| crystal | space group | system | theory | remark | classical hole-capture energy barrier from the crossing of the configuration-coordinate curves, initial charge 0 [eV] |
|---|---|---|---|---|---|
| monoclinic hafnium oxide | P2<sub>1</sub>/c | point defect C<sub>O</sub>, on the O site with 3 Hf neighbours at a mean 2.08 Å, net spin 1 μB at charge +1 and 0 μB at charge 0, in a metastable form at charge 0 | r2SCAN | it has rearranged away from the named sites; one charge is never the lowest (negative U); the carrier changes its orbital on the way; the host also self-traps holes; from an extrapolated curve; such barriers missed their lab check, and real ones can be far lower | 0.43 |